First-principles data

Calculations on anti-site disordering in PtAl₂ (space group Fm3̄m, cubic) (long-range order parameter S = 0.74, with 1 fully ordered and 0 fully disordered) with DFT (PBEsol) yield a typical dNN(Pt–Pt) of 2.76 Å, a typical distance d(Pt–Al) to the closest Al atom of 2.50 Å and a typical dNN(Al–Al) of 2.72 Å.